Computed values

nickel zinc arsenide Ni5Zn2As (I4/mmm, no. 139) by PET-OMat-S (machine-learned potential) → formation energy -0.20 eV per atom
La2Pd4As3Te (P-4m2, no. 115) by r2SCAN meta-GGA → formation energy -0.95 eV per atom
Y5GeTe4 (I4/m, no. 87) by GGA-PBEsol → formation energy -1.37 eV per atom
ordered ZrS0.2Se1.8 (Cm, no. 8) by r2SCAN+D3(BJ) → formation energy -1.61 eV per atom
manganese copper germanide Mn5CuGe2 (Amm2, no. 38) by GGA-PBEsol → formation energy -0.03 eV per atom
ScSe (P63/mmc) by GGA-PBEsol → formation energy -1.69 eV per atom
stannite CuZn2InS4 (I-42m) by GGA-PBEsol → formation energy -0.67 eV per atom
iridium cobalt silicide IrCo3Si2 (Pmc2_1, no. 26) by MACE-MPA-0 (machine-learned potential) → formation energy -0.46 eV per atom
BeV2O6 (C2) by r2SCAN+D3(BJ) (remark: doubtful: it includes the strain energy of another functional's geometry) → formation energy -2.54 eV per atom
SrCuBi (P-6m2) by r2SCAN meta-GGA → formation energy -0.60 eV per atom
ScGeTe3 (P21/m) by r2SCAN+rVV10 → formation energy -0.69 eV per atom
niobium sulfide NbS2 (R-3m, no. 166) by rev-vdW-DF2 → formation energy -1.17 eV per atom; vs observed: NbS2 (phase not stated): formation enthalpy = -1.23 eV/atom (298.15 K)
V-Mn compound V3Mn (Fm-3m, no. 225) by GGA-PBEsol → formation energy -0.17 eV per atom
Ca4Bi3SbSe8F4 (I4mm) by r2SCAN+D3(BJ) → formation energy -1.92 eV per atom
Sc4Pd2Ag (R-3m) by r2SCAN+rVV10 → formation energy -0.55 eV per atom
ordered In0.75Al0.25Sb (Amm2, no. 38) by PBEsol+D3(BJ) (remark: doubtful: it includes the strain energy of another functional's geometry) → formation energy 0.02 eV per atom
Ti3MoCo2Ge3 (Amm2) by HSE06 hybrid DFT (remark: doubtful: it includes the strain energy of another functional's geometry) → formation energy -0.47 eV per atom
VMo3Ga2C2 (P3m1) by PET-MAD-S 1.6 (machine-learned potential) → formation energy -0.27 eV per atom
ordered Hf0.6Zr0.4SSe (Cm, no. 8), two-dimensional structure, number of layers: 1 by PET-OMAD-S+D3(BJ) (machine-learned potential) → formation energy -1.35 eV per atom
magnesium zinc selenide MgZn2Se3 (I-4m2, no. 119) by PBEsol+D3 (remark: doubtful: it includes the strain energy of another functional's geometry) → formation energy -0.77 eV per atom
silver indium selenide AgInSe2 (P2_1, no. 4) by MS0 (remark: doubtful: it includes the strain energy of another functional's geometry) → formation energy -0.37 eV per atom; vs observed: AgInSe2 (I-42d): formation enthalpy = -241.8 kJ/mol
ordered Sn0.5Si2Ge1.5C (Imm2, no. 44) by DFT-LDA (remark: doubtful: it includes the strain energy of another functional's geometry) → formation energy 0.29 eV per atom
Ba12Sr10CaMg (C2/m) by PET-OMat-S (machine-learned potential) → formation energy 0.01 eV per atom
modified spinel Mg2SiO4 by MS-PBEl (remark: doubtful: it includes the strain energy of another functional's geometry) → formation energy -2.75 eV per atom; vs observed: formation enthalpy = -2139 kJ/mol (wadsleyite, 298 K)
ordered MgGa0.5Al0.5InO4 (Cm, no. 8) by HSE06 hybrid DFT → formation energy -2.28 eV per atom
Sn4Se4S (Cm, no. 8) by MACE-MPA-0 (machine-learned potential) → formation energy -0.39 eV per atom
niobium ruthenium aluminum carbide Nb8RuAl3C4 (Imm2, no. 44) by r2SCAN meta-GGA → formation energy -0.57 eV per atom
Pt-Cu compound Pt5Cu7 (C2/m, no. 12) by HSE06 hybrid DFT (remark: doubtful: it includes the strain energy of another functional's geometry) → formation energy -0.17 eV per atom
GeO (Imm2, no. 44), two-dimensional structure, number of layers: 1 by r2SCAN+rVV10 → formation energy -1.14 eV per atom
Ti-Pt-Cu compound TiPtCu4 (F-43m, no. 216) by PET-MAD-S 1.6 (machine-learned potential) → formation energy -0.31 eV per atom
Ba2HfS2Se2 (I4/mmm, no. 139) by GGA-PBEsol → formation energy -1.93 eV per atom
Ni2SeTe2 (P-1) by r2SCAN meta-GGA → formation energy -0.15 eV per atom